| compound | symmetry | system | method | remark | result | lab value |
|---|---|---|---|---|---|---|
| CdI2-type HfSe₂ | - | - | MACE-MPA-0+D3(BJ) (machine-learned potential) | without LO-TO splitting | highest zone-center phonon frequency 212 cm-1 | - |
| Rb₂AuBi | Cmcm, orthorhombic | - | PET-OMat-S (machine-learned potential) | - | formation energy -0.42 eV/atom | - |
| BiLuO₃ | R3c, rhombohedral | - | r2SCAN | doubtful | lattice thermal conductivity along the c axis at 300 K 3.607 W/(m K) | - |
| ordered MgS₀.₅Te₀.₅ | R3m, rhombohedral | +4.5% (0001) biaxial strain | HSE12 | - | computed smallest direct gap 2.737 eV | - |
| Na₂MnSnBr₆ | R3, rhombohedral | - | HSE06 | - | lattice constant a 7.317 Å; lattice constant c 19.68 Å; density 3.815 g/cm³; mean distance to the nearest neighbour 2.783 Å | - |
| TiPtCu | P4/nmm, tetragonal | - | HSE12s | - | computed band gap 0.00 eV | - |
| SnMo₃S₅Te₃ | P3m1, trigonal | - | r²SCAN+D3(BJ) | - | lowest optical phonon at the zone centre (negative if imaginary) 15.80 cm⁻¹ | - |
| Sr₂CaMg₃ | P4/mmm, tetragonal | - | r2SCAN | - | volume 35.1 Å³/atom | - |
| SrScAu₂Ga₂ | P3̄m1, trigonal | - | HSE06 | - | lowest optical phonon at the zone centre (negative if imaginary) 62.32 cm⁻¹ | - |
| VMn₃Sn₂C₂ | P3m1, trigonal | - | PET-OMat-S (machine-learned potential) | - | formation energy -0.10 eV/atom | - |
| RaCd2Sb2 | P-3m1 | - | HSE06 | - | computed smallest direct gap 0.470 eV | - |
| SnSTe | I2₁2₁2₁, orthorhombic | -2% [100] uniaxial strain | HSE06 | without LO-TO splitting | highest zone-center phonon frequency 336 cm-1 | - |
| ordered In₀.₅Ga₀.₅P₀.₅Sb₀.₅ | R3m, rhombohedral | +3.6% uniaxial deformation along [0001], cell otherwise fixed | r²SCAN+rVV10 | - | density of states within about 0.2 eV of the Fermi level 0.071 states/eV per atom; energy relative to the unstrained cell 12.82 meV/atom; uniaxial stress, positive in tension 4.049 GPa | - |
| Nb2Pt3 | I4/mmm | on the lattice of Hf2Pt3 | PBEsol | without LO-TO splitting | highest zone-center phonon frequency 196 cm-1 | - |
| 4H hexagonal Ag | - | +2.4% uniaxial deformation along [112̄0], cell otherwise fixed | HSE06 | - | computed band gap 0.00 eV | unstrained Ag (phase not stated): band gap 0 eV (a metal, no gap) |
| AuCuAl | Ama2, orthorhombic | - | PBEsol | without LO-TO splitting | highest zone-center phonon frequency 289 cm-1 | - |
| LaPtZn | P6̄m2, hexagonal | - | rev-vdW-DF2 | - | volume 22.6 Å³/atom | - |
| ilmenite-type ZnTiO₃ | - | -1.2% (0001) biaxial strain | LDA+U | - | energy relative to the unstrained cell 3.959 meV/atom; mean in-plane stress, positive in tension -5.257 GPa | - |
| CuAu₂In₄ | R3̄m, rhombohedral | - | r²SCAN+rVV10 | - | computed band gap 0.00 eV | - |
| LaZnGe | Imma, orthorhombic | - | r2SCAN | - | volume 23.3 Å³/atom | - |
| KCd₂InSe₄ | I4̄2m, tetragonal | - | r²SCAN+D3(BJ)-ATM | doubtful: it relaxed to a cell whose proportions differ from the given one's by over 8% | volume 29.5 Å³/atom | - |
| ordered ScAl₀.₅Ga₀.₅ | P4/mmm, tetragonal | - | rev-vdW-DF2 | - | volume 18.8 Å³/atom | - |
| NaAg₃Sr₂S₄ | Cm, monoclinic | - | PBEsol | - | volume 21.8 Å³/atom | - |
| Mo₂TiSe₆ | C2/m, monoclinic | - | rev-vdW-DF2 | doubtful | density of states within about 0.2 eV of the Fermi level 0.282 states/eV per atom | - |
| Ba₄TeO₃ | Pm3̄m, cubic | - | HSE06 | - | mean electron effective mass 0.45 m_e | - |
| ZrRu2Si | Fm-3m | -2% uniaxial strain along [001] | r2SCAN | - | volume 14.6 Å³/atom | - |
| Pd | Cmcm, orthorhombic | - | r2SCAN | - | density of states within about 0.4 eV of the Fermi level 1.782 states/eV per atom | - |
| TaAgCu₄ | F4̄3m, cubic | - | HSE06 | - | Poisson's ratio (Hill average) 0.294; longitudinal speed of sound in a polycrystal 4.821 km/s; transverse speed of sound in a polycrystal 2.605 km/s; elastic Debye temperature 364.1 K | - |
| BaAgSbSe₃ | P2₁/m, monoclinic | - | SevenNet-l3i5 (machine-learned potential) | - | lowest optical phonon at the zone centre (negative if imaginary) 14.10 cm⁻¹ | - |
| TaW₂Ru | F4̄3m, cubic | - | LDA | - | formation energy -0.03 eV/atom | - |
| CdZnSnSe₄ | I4̄, tetragonal | - | PBEsol+SOC | - | computed band gap 0.70 eV | - |
| VTaAl₆ | P4/mmm, tetragonal | - | PET-MAD-S 1.6 (machine-learned potential) | - | bulk modulus 130 GPa | - |